Sb3AsSe6 in P21/m, nanosheet, 1 ML / HSE06+D3 / avg. NN distance rNN 2.538 Å / thickness between the outermost atoms 10.67 Å / a 3.809 Å / lattice parameter b 11.90 Å